Computed values

With vdW-DF-cx, we obtain for a Hf-for-Ta substitution (Hf_Ta) in CrB-type TaB (1 in 14) (remark: doubtful: it includes the strain energy of another functional's geometry) a substitution energy E_sub of 0.02 eV. Calculations on Ru₂Ta₂C₃ in P-1 with r2SCAN yield an a-axis length of 3.205 Å, a length of lattice vector b of 5.212 Å, a c-axis lattice parameter of 5.372 Å, a density of 12.06 g/cm3, a mean distance to the closest neighbouring atom of 2.089 Å and an average distance between Ta and its 5 nearest neighbours of 2.218 Å. With MACE-MPA-0 (machine-learned potential), we obtain for Mg3CdS3Se in Pmmm a formation energy from the elements of -1.13 eV atom⁻¹. Calculations on a Sn-for-vanadium substitution (Sn_V) (12-fold site) in V₃B₂ in P4/mbm (1 in 18) with SOGGA (remark: doubtful: it includes the strain energy of another functional's geometry) yield a substitution energy E_sub of 2.29 eV. With rVV10, we obtain for a two-dimensional structure of W₂SeTe₃ in P2/m (1 layer) a m_h* (harmonic average over directions) of 0.456 mₑ. With PBEsol+U, we obtain for the (010) Na₂AuCoO₄ surface in Amm2 (7.2 Å film) (remark: not the ground state; doubtful: it includes the strain energy of another functional's geometry) a specific surface energy of -0.13 J m⁻². Calculations on ScSb3Se4S2 in Pm with PET-OMat-S+D3(BJ) (machine-learned potential) yield a formation energy from the elements of -0.64 eV atom⁻¹. With N12, we obtain for Ni6ZnGa8 in R-3 a DOS near E_F (about ±0.4 eV) of 0.336 states/eV per atom. Calculations on a Sn-for-Hf substitution (Sn_Hf) (site 4 of 5) in Hf₅TiNbN₇ in R3m (20% Sn) with r2SCAN+SOC yield a DOS near E_F (about ±0.4 eV) of 0.249 states/eV per atom. Calculations on Se substituting for Sb (site 3 of 3) in Ga4AlSb5 in F222 (1 in 15) with HSE06 (remark: doubtful: it includes the strain energy of another functional's geometry) yield a substitution energy E_sub of -0.47 eV. Calculations on a two-dimensional structure of SnAs in R3m (3 layers) with HSE06+D3(BJ) yield a computed E_g of 0.63 eV. With r2SCAN, we obtain for Ta₄W₅ in P-3m1 a formation energy from the elements of -0.11 eV atom⁻¹.